Calculated properties

| crystal | case | method | remark | result |
|---|---|---|---|---|
| gas-phase ion-pair formation e⁻ + Zn(iBu) → Zn⁺ + iBu⁻ + e⁻ | - | r2SCAN-D4//ωB97X-D3(BJ) | not checked against measurements | thermochemical threshold energy at 0 K 10.10 eV |
| InGaZnO4 (amorphous, quench rate = 270 K/ps) | O atom (bonded to 1 In, 1 Ga and 2 Zn; 3.18 Å from the defect) at an O vacancy holding one H (charge +1; as H on metal; the missing O was bonded to 1 In and 3 Zn; nearest metals Zn at 1.9 Å, Zn at 2.3 Å, In at 2.6 Å, Zn at 2.9 Å and Ga at 3.2 Å) | HSE06 on r2SCAN geometries | such values missed their lab check; a learned potential made the glass; includes a lasting rearrangement of the glass | quadrupole coupling C_Q of ¹⁷O 2.76 MHz |